Formula, Space group, System, Method, CBM depth below vacuum [eV]
CrAsTe, P2₁3, "(001) facet, film thickness 9.4 Å", HISS, 4.7